Computed values

L12 TaRh₃ (#221), +6.75% shear strain between [110] and [001] | optB88-vdW | wavenumber of the lowest-lying optical phonon at the Brillouin zone centre (negative if imaginary): 88.40 cm-1
Ir4Cu3 (R3), at 10 GPa | PBEsol | wavenumber of the lowest-lying optical phonon at the Brillouin zone centre (negative if imaginary): 108.4 cm-1
CdZn₅S₄Se₂ (#156) | Stillinger-Weber (force field) | wavenumber of the lowest-lying optical phonon at the Brillouin zone centre (negative if imaginary): 39.58 cm-1
Ag₂WTe₄ (#121) | r2SCAN+rVV10 | wavenumber of the lowest-lying optical phonon at the Brillouin zone centre (negative if imaginary): 41.11 cm-1
HfNbSe₃Te (#156) | r2SCAN+rVV10 | wavenumber of the lowest-lying optical phonon at the Brillouin zone centre (negative if imaginary): 24.18 cm-1
Mo₃Co (#223), on the lattice of Mo3Al | EAM (force field) | wavenumber of the lowest-lying optical phonon at the Brillouin zone centre (negative if imaginary): 132.1 cm-1
Ag₂SiS₃ (#9), -3% uniaxial strain along [010], other dimensions held | PBEsol | wavenumber of the lowest-lying optical phonon at the Brillouin zone centre (negative if imaginary): 27.12 cm-1 | relative permittivity εr (electronic contribution, averaged over directions): 7.729 | long-wavelength refractive index n∞ averaged over polarisation directions: 2.780
AlGa3P4 (P3m1), +3.6% shear strain between [0001] and [1-100] | r2SCAN | wavenumber of the lowest-lying optical phonon at the Brillouin zone centre (negative if imaginary): 66.61 cm-1
MgPd₂As (#225) | PBEsol | wavenumber of the lowest-lying optical phonon at the Brillouin zone centre (negative if imaginary): 94.90 cm-1
BaSrS₂O₈ (#148), at 5 GPa | PBEsol | wavenumber of the lowest-lying optical phonon at the Brillouin zone centre (negative if imaginary): 58.41 cm-1
Ca2Ni3 (P-3m1), on the lattice of Sr2Ni3 | PET-OMat-S (machine-learned potential) | wavenumber of the lowest-lying optical phonon at the Brillouin zone centre (negative if imaginary): 84.52 cm-1
CoAuCu (#156) | MACE-MPA-0 (machine-learned potential) | wavenumber of the lowest-lying optical phonon at the Brillouin zone centre (negative if imaginary): 67.69 cm-1
MoPd8 (I4/mmm) | r2SCAN | wavenumber of the lowest-lying optical phonon at the Brillouin zone centre (negative if imaginary): 110.1 cm-1
SnGeSi (P3m1) | PBEsol | wavenumber of the lowest-lying optical phonon at the Brillouin zone centre (negative if imaginary): 43.22 cm-1
ZnAlAsO (Pca21) | PBEsol | wavenumber of the lowest-lying optical phonon at the Brillouin zone centre (negative if imaginary): 74.38 cm-1
cubic magnesium peroxide, +3% uniaxial strain along [001] | r2SCAN | wavenumber of the lowest-lying optical phonon at the Brillouin zone centre (negative if imaginary): 219.4 cm-1